| Formula | System | Theory | Remark | Work function [eV] |
|---|---|---|---|---|
| Re2S3Se | ultrathin sheet | LDA | doubtful | 4.52 |
| C | sheet, -1.2% biaxial strain in its plane | LDA | doubtful | 4.49 |
| In4S3Te3 | ultrathin sheet | r²SCAN | - | 5.39 |
| TiTe2 | ultrathin sheet | PBE+SOC | - | 4.87 |
| ReMoS4 | ultrathin sheet | RPBE | - | 4.33 |
| HfTe5 | ultrathin sheet | PBEsol | - | 4.45 |
| NbSe2 | ultrathin sheet, uniaxially strained by +3% along a shortest lattice vector | PBE | - | 4.92 |
| SnZrSSe3 | ultrathin sheet | revPBE | - | 5.85 |